DFT results

According to DFT (r2SCAN), the (110) face of Hg2BeTe3 (Cmc21, #36) has a γ_surf of 0.17 J m⁻².
According to r²SCAN+rVV10, Na3AsS4 (I-43m) has a magnetization M of 0.00 μ_B/atom.
According to DFT (r2SCAN), SrThIr4 (F-43m, #216) has a V/N of 18.8 Å^3/atom.
At the hybrid DFT (HSE06) level, CuHg2AlS4 (I-42m, #121) shows a calculated band-gap energy of 1.41 eV.
According to DFT (r2SCAN), Nd3Th8 (R-3m, #166) has a ΔEf of 0.03 eV atom⁻¹.
According to r²SCAN+U, Ba3Mn2O8 (R-3m, #166) has a density of 5.33 g/cc and an energy relative to competing phases of 0 meV per atom. When it is measured, the density is 5.25 g/cm³.
According to hybrid DFT (HSE06), NiVO4 (C2/m, #12) has a Young's modulus E from the HSE06 hybrid functional of 170 GPa, a HSE06 shear modulus G of 66 GPa and a B of 130.8 GPa.
At the r²SCAN+U, by a search for non-collinear orders level, Fe3O2(O2)3 (R-3m, #166) shows a M_tot (noncollinear) of 2.49 μB per formula unit.
At the DFT (r2SCAN) level, Na4PbO4 (P-1, #2) shows a ΔEf of -1.43 eV atom⁻¹.
At the r²SCAN+rVV10 level, the (111) face of roquesite (CuInS2) (remark: may be polar) shows a γ_surf of 0.77 J m⁻².
According to DFT (r2SCAN), the (321) face of Ba5Y8Mn4O21 (I4/m, #87) has a γ_surf of 1.17 J m⁻².
According to DFT (r2SCAN), the (21-30) face of Fe6Ga2B (P-62m, #189) has a γ_surf of 2.03 J m⁻².